Calculated properties

Within HSE06, Fe3Al4 in I4/mmm, #139 is found to have an electronic DOS in a window of about ±0.2 eV centered on the Fermi energy of 0.245 states/eV per atom, a spin polarization near E_F of -41.08 % and a largest atomic spin magnetic moment of 2.895 μ_B.

Within r2SCAN+rVV10, MnGeSe4 in C2/m (on the lattice of MnGeS4) is found to have a net spin moment of 0.47 μB/atom.